Calculated properties

| compound | space group | method | remark | ΔE_mix vs. Pm Ge3Si3N8 and Pm C3Si3N8 [meV per atom] |
|---|---|---|---|---|
| monoclinic GeC2Si3N8 | Pm, No. 6 | PBE+D2 | doubtful: it includes the strain energy of another functional's geometry | -39.09 |